{"compound": "copper strontium tin selenide", "space_group": "Ama2", "method": "r2SCAN+rVV10", "density [g cm⁻³]": 5.48, "energy relative to competing phases [meV atom⁻¹]": 27, "cohesive energy [eV/atom]": 3.89}
{"compound": "La2IrI2", "space_group": "P-3m1", "method": "vdW-DF-cx", "density [g cm⁻³]": 7.11, "Fermi-level density of states [per eV per atom]": 0.633}
{"compound": "SrAuOBr", "space_group": "Cmcm", "method": "DFT-PBE", "density [g cm⁻³]": 5.83, "energy relative to competing phases [meV atom⁻¹]": 28, "cohesive energy [eV/atom]": 3.87}
{"compound": "Ag2HgSnSe4", "space_group": "I-4", "observed": "Ag2HgSnSe4 (orthorhombic, Pmn21): density = 6.523 g/cm³ (calculated from X-ray cell)", "method": "r2SCAN+rVV10", "density [g cm⁻³]": 6.37, "energy relative to competing phases [meV atom⁻¹]": 11, "cohesive energy [eV/atom]": 2.94}
{"compound": "NiMnO(SO4)", "space_group": "C2/m", "method": "DFT (r2SCAN)", "density [g cm⁻³]": 3.65, "cohesive energy [eV/atom]": 4.63}
{"compound": "MnPd2N", "space_group": "I4/mmm", "method": "DFT-PBE", "density [g cm⁻³]": 9.39, "energy relative to competing phases [meV atom⁻¹]": 109, "cohesive energy [eV/atom]": 4.24, "Fermi-level density of states [per eV per atom]": 0.49}
{"compound": "Ag7O4", "space_group": "R-3m", "method": "DFT (r2SCAN)", "density [g cm⁻³]": 6.73, "energy relative to competing phases [meV atom⁻¹]": 89, "cohesive energy [eV/atom]": 2.92, "Fermi-level density of states [per eV per atom]": 0.58}
{"compound": "AgCuIBr", "space_group": "P63mc", "method": "r2SCAN+rVV10", "density [g cm⁻³]": 6.08, "energy relative to competing phases [meV atom⁻¹]": 19, "cohesive energy [eV/atom]": 2.85}
{"compound": "LaOsI", "space_group": "P-3m1", "method": "vdW-DF-cx", "density [g cm⁻³]": 8.06, "energy relative to competing phases [meV atom⁻¹]": 69, "Fermi-level density of states [per eV per atom]": 0.50}
{"compound": "SnIF", "space_group": "Pnma", "method": "r2SCAN+rVV10", "density [g cm⁻³]": 5.44, "energy relative to competing phases [meV atom⁻¹]": 24, "cohesive energy [eV/atom]": 3.40}
{"compound": "Be6C2N", "space_group": "P-3m1", "method": "DFT (r2SCAN)", "density [g cm⁻³]": 2.50, "energy relative to competing phases [meV atom⁻¹]": 353, "cohesive energy [eV/atom]": 4.94, "Fermi-level density of states [per eV per atom]": 0.09}
{"compound": "LaAcS3", "space_group": "Pnma", "method": "r2SCAN+rVV10", "density [g cm⁻³]": 5.84, "energy relative to competing phases [meV atom⁻¹]": -7, "cohesive energy [eV/atom]": 6.01}